[optPBE-vdW] Pt₃Au₇ (Amm2) (remark: doubtful: it includes the strain energy of another functional's geometry): formation energy = 0.08 eV/atom
[rSCAN] Ag₅Te₂Cl (C2/m): calculated band gap = 1.68 eV